DFT results

The reaction AsH3(g) + Cl* → AsH2* + HCl(g) (exchange with a surface group; the two bonds swap partners) at a surface Si atom on Cl-Si(110) surface (1.25 nm² cell) was studied in r2SCAN+rVV10 (remark: not checked against measurements; includes the strain of a crowded layer), where its E_a (from the adsorbed state) equals 3.31 eV and its E(TS) − E(separated reactants) equals 3.13 eV.